Formula, Space group, Case, Theory, Remark, Result
LaGe₂TaO₈, "I4̄m2, tetragonal", -, DFT-PBEsol, without LO-TO splitting, highest optical phonon frequency at Γ 863 cm^-1
TiNiSi₄ (titanium nickel silicide), "P4/mmm, tetragonal", -1.6% biaxial strain in the (100) plane, DFT-PBEsol, -, room-temperature resistivity 14.7 uOhm cm